Calculated properties

Bi2AlLiRb2 [Ibam] was studied in r2SCAN+rVV10, where its band centre from the valence band top (filled shells, Bi 6p) equals -1.52 eV.
Within r²SCAN, SnInMgY [Pmmm] is found to have an elastic constant (C11) of 116 GPa, an elastic constant (C12) of 43.9 GPa, an elastic constant (C13) of 39.0 GPa, an elastic constant (C22) of 93.0 GPa, an elastic constant (C23) of 36.1 GPa and an elastic constant (C33) of 83.9 GPa.